DFT results

Crystal; Symmetry; Method; Result
C₇H₁₀CoN₂O₁₁; P1̄; r2SCAN+U+rVV10; μ_0M_s 0.12 T
Al₄ZnZr₅; P4/mmm; DFT (r2SCAN); "μ_0M_s 0.028 T; degree of spin polarisation at the Fermi energy 2 %"